* association complex formed by TiH3I and AlH3 in the gas phase before they exchange ligands to yield TiH4 and AlH2I, total electron spin 0: ωB97X-D3(BJ) ΔS with respect to the free reactants at 298 K and 1 bar -145.3 J/(mol K), length of the extra titanium-aluminum bond connecting the two reaction partners 2.46 Å, MBO of the extra Ti–Al bond between the two reactants 0.62, length of the extra titanium-hydrogen bond connecting the two reaction partners 1.94 Å, MBO of the extra Ti–H bond between the two reactants 0.32, length of the extra hydrogen-aluminum bond connecting the two reaction partners 1.68 Å